Calculations on MnFe3 (Pm-3n, No. 223) with PBEsol (remark: doubtful) yield a formation energy of 0.1 eV/atom.

Calculations on Mg2CdZnSe4 (Amm2, No. 38) with r2SCAN yield a lattice constant a of 4.186 Å, a lattice constant b of 8.405 Å, a lattice constant c of 11.82 Å, a density of 4.330 g/cm³, a mean distance to the nearest neighbour of 2.524 Å and a mean distance from Se to its 4 nearest neighbours of 2.567 Å.

With HSE06, we obtain for ZrGeO4 (I41md, No. 109) a formation energy of -2.5 eV/atom.

With r2SCAN, we obtain for NbSO (Pm, No. 6) a density of states within about 0.4 eV of the Fermi level of 0.426 states/eV per atom.

Calculations on Ir2CuAl (P4mm, No. 99) with TM yield a density of states within about 0.2 eV of the Fermi level of 0.762 states/eV per atom and a mean Fermi velocity of 3.418 10⁵ m/s.

Calculations on MgSnSeO6 (P312) with SevenNet-0+D3(BJ) (machine-learned potential) yield a volume of 11 Å³/atom.

Calculations on Sr2SnPbO6 (Cm, No. 8) with SevenNet-l3i5+D3(BJ) (machine-learned potential) yield a transverse speed of sound in a polycrystal of 2.121 km/s and an elastic Debye temperature of 282.9 K.

With MACE-MPA-0+D3(BJ) (machine-learned potential), we obtain for Ga2TeSe (R3m, No. 160) a shear modulus (Hill average) of 18.42 GPa, a Young's modulus (Hill average) of 46.38 GPa, an elastic constant C11 of 73.02 GPa, an elastic constant C12 of 21.76 GPa, an elastic constant C13 of 15.60 GPa and an elastic constant C33 of 45.89 GPa.

With SevenNet-0 (machine-learned potential), we obtain for SrNi3 (R-3m, No. 166) an elastic constant C44 of 8.23 GPa and a Poisson's ratio (Hill average) of 0.317.

In experiments on unstrained Al4C3 (R-3m), the band gap is 3.0 eV (approximate value). With evGW0@r2SCAN, we obtain for rhombohedral Al4C3 (+1% axial strain in the [11-20] direction) a theoretical band gap of 2.0 eV.

Experimentally, V2O3 (R-3c) has an ordered moment of 1.2 μB (for V). Calculations on corundum-type V2O3 (R-3c, No. 167) with HSEsol yield a largest spin moment on one atom of 1.657 μB.

Calculations on RuNiGaAl (Pmmm, No. 47) with optB86b-vdW yield a theoretical band gap of 0.0 eV.